DFT results

DFT-r2SCAN predicts that Ga<sub>3</sub>N<sub>2</sub>As (R3) (at 3 GPa) has a lattice constant a of 5.953 Å, a lattice constant c of 16.90 Å, a density of 5.996 g/cm³, a mean distance to the nearest neighbour of 2.036 Å, a shortest distance from Ga to its first shell of neighbours of 1.927 Å and a longest distance from Ga to its first shell of neighbours of 2.347 Å.

DFT-HSE06 gives KLiTlSb (R3m) a calculated band gap of 0.6 eV.